| Crystal | Theory | Remark | Result |
|---|---|---|---|
| zinc adatom on nickel (111) | RPBE | - | minimum adatom–Ni distance in the ground-state adsorption geometry 2.46 angstrom; height h at the preferred adsorption site, above the top atom of the clean surface 1.97 angstrom; Bader charge at the preferred adsorption site 0.23 e; Hirshfeld spin moment (absolute value) of the adsorbed atom at its global-minimum adsorption site 0.00 Bohr magnetons; hcp-hollow energy minus fcc-hollow energy -0.008 eV |
| isolated Mo adatom on Cu(111) whose top layer contains Ni at a fraction of 1/4 | r²SCAN+rVV10 | the added element's arrangement is assumed | minimum adatom–Ni distance in the ground-state adsorption geometry 2.32 angstrom; height h at the preferred adsorption site, above the top atom of the clean surface 1.93 angstrom; Bader charge at the preferred adsorption site 0.42 e; Hirshfeld spin moment (absolute value) of the adsorbed atom at its global-minimum adsorption site 3.84 Bohr magnetons |